DFT results

HSE06 predicts that AuInSe2 (P-4m2) has a theoretical energy gap of 0.00 eV. r2SCAN predicts that Mn3SeS2 (Cmc21) has a theoretical energy gap of 2.41 eV. HSEsol gives monoclinic SrCaP2Se6 (No. 4) a theoretical energy gap of 3.18 eV. r2SCAN gives cubic LiRhAl2 (No. 225) a theoretical energy gap of 0.00 eV. HSE06 predicts that cubic lithium perchlorate (No. 216) has a theoretical energy gap of 7.80 eV. GW (G0W0 from HSE06) gives KBa2ScS4 (Cmmm) (start: HSE06) a theoretical energy gap of 3.74 eV. r²SCAN0 predicts that cubic Rb2TlScF6 (No. 216) has a theoretical energy gap of 8.06 eV. r2SCAN gives c-sodium thioantimonate a theoretical energy gap of 2.43 eV. r²SCAN+rVV10 gives tetragonal Na2ZnS2 (No. 122) a theoretical energy gap of 2.98 eV. DD-RSH-CAM predicts that cubic BeAl2S4 (No. 227) has a theoretical energy gap of 3.58 eV. HSE06 predicts that rhombohedral SrPbO2 (No. 166) has a theoretical energy gap of 2.52 eV. r²SCANh predicts that monoclinic Lu2ZnHfO6 (No. 4) has a theoretical energy gap of 5.03 eV. HSE06 predicts that orthorhombic scandium(III) selenide (No. 70) has a theoretical energy gap of 1.46 eV. Experiment gives it a band gap of 2.13 eV. r²SCAN+rVV10 gives rhombohedral LuTeI (No. 160) a theoretical energy gap of 2.01 eV. r2SCAN gives tetragonal MnNi3Be2 (No. 123) a theoretical energy gap of 0.00 eV. an optimally tuned hybrid predicts that trigonal LiMgAlH6 (No. 150) has a theoretical energy gap of 5.97 eV.